r2SCAN+rVV10 run on BaMn4Se8 (R-3m) finished: average volume per atom = 27.3 Å³ per atom